Calculated properties

TiMo2 (P-3m1); r2SCAN+rVV10; volume 16 Å³/atom
ScAl13N14 (P3); r2SCAN; volume 11 Å³/atom
SrHf(BO3)2 (R-3); r2SCAN; volume 12 Å³/atom
BaCu6Au2Te3 (P4mm); r2SCAN; volume 20 Å³/atom
LiCuO2 (P2_1/c); r2SCAN+U; volume 9 Å³/atom
Pd6BH2 (C2/m); r2SCAN; volume 11 Å³/atom
Rh3Ir2Al5 (R-3m); r2SCAN; volume 13 Å³/atom
CdZn3(CN2)4 (C222); r2SCAN+rVV10; volume 14 Å³/atom